Computed values

## bcc Fe (space group Im-3m)
AM05 results
bulk modulus: 207 GPa
measured: bulk modulus 167 GPa (298 K)